Within PBE, AsPNb₂O₈ (Pc) (remark: doubtful: it includes the strain energy of another functional's geometry) is found to have an alloy formation enthalpy from the Pna21 parent compounds AsNbO₄ and PNbO₄ of -4.409 meV per atom.